Calculated properties

binary-encounter-Bethe (BEB) theory on G0W0 levels//ωB97X-D3(BJ) predicts that gaseous TiCl3(dmp) (name: trichloro(3-dimethylaminopropyl)titanium) (remark: not checked against measurements) has a Maxwellian electron-impact ionization rate coefficient at T_e = 2 eV of 6.7e-16 m³/s, a Maxwellian electron-impact ionization rate coefficient at T_e = 3 eV of 6e-15 m³/s, a Maxwellian electron-impact ionization rate coefficient at T_e = 5 eV of 4.1e-14 m³/s and a Maxwellian electron-impact ionization rate coefficient at T_e = 10 eV of 2.2e-13 m³/s.
optB88-vdW//rev-vdW-DF2 predicts that the reaction SiH3CH3* → SiH2CH3* + H* on Si-terminated CoSi2(111) precovered with 16.1 Si per nm² (1.12 nm² cell) (remark: the same calculation in rev-vdW-DF2 missed its lab check on clean surfaces' barriers) has an activation barrier relative to the adsorbed reactant of 0.68 eV, a reverse activation barrier from the separately adsorbed products of 1.59 eV and a transition-state energy relative to the gas-phase reactant of 0.36 eV.
ωB97M-V//r²SCAN+rVV10 predicts that SiH3(NMe2) adsorbed on bare diamond(100), with symmetric dimers (2×1) (coverage 0.99 per nm², reacted: split into SiH2 (on C), H (on C) and C2H6N (on C), 1 Si-H and 1 Si-N bonds opened) (remark: the same calculation in r2SCAN+rVV10 missed its lab check; other products may be lower) has a reaction energy for chemisorption from the gas, with reaction at the surface (negative = exothermic) of -5.25 eV.
RPBE ΔSCF on r²SCAN+rVV10 geometries gives an N atom (in C2H6N; bonded to 2 C, and to 2 W of the surface) of the adsorbed product of the step Ti(NMe2)4 → Ti(NMe2)3* + NMe2* on W(110) slab with a p(2×1) array of O adatoms in threefold-coordinated hollows (½ monolayer) (adsorbed at a surface density of 0.88 × 10¹⁴ per cm²) (remark: not checked against measurements; the product may have lower forms) a N 1s BE shift vs. N bonded to 2 C and Ti in Ti(NMe2)4(g) (adsorbate-free surface WF added) of 0.67 eV.
PBEsol predicts that zinc-blende-type AlN alloyed with Zn and Ge at cation fractions of 25% and 25%, respectively (zero stress, one Al₂₄Zn₁₂Ge₁₂N₄₈ special quasirandom structure (SQS)) (remark: not checked against measurements) has a total energy difference with respect to the wurtzite phase of 6.5 meV per formula unit.
harmonic transition-state theory on rev-vdW-DF2 predicts that MoH2Cp2* → MoH2(Cp)* + (Cp)* on Mo(110) precovered with 11.4 O per nm² (slab area 1.75 × 10⁻¹⁴ cm² per cell) (remark: this method missed its lab check on clean surfaces' barriers; the layer has a lower arrangement that the search missed; the barrier may be far too high, as the path may not begin at the reactant's lowest pose; the saddle has no imaginary mode on a rigid slab; the layer rearranges into a higher form than its reference, and a lower one may exist; may be too fast, as any rise to the separated fragments isn't counted) has a log10(s_r) at 300 °C, with s_r the reactive sticking coefficient without blocking by the layer of 0.0.
r²SCAN+rVV10 gives polar orthorhombic (Pca21) ZrO2 with Er on 6.25% of the cation sites and compensating vacancies on 1.56% of the O sites ((001) film at 0% biaxial strain, one quasi-random Zr30Er2O63 cell, uniform polarization reversal through the tetragonal structure) (remark: 4f levels left out) a transition-state volume per cation of 34.25 Å³ and a calculated electronic band gap (at the transition state) of 4.12 eV.
optB86b-vdW on r²SCAN geometries predicts that interstitial Cr (Crᵢ) in Ti₂CN (space group I4₁/amd) (chemically ordered alloy) (remark: not checked against measurements) has a solution energy of Cr relative to bulk Cr of 6.89 eV.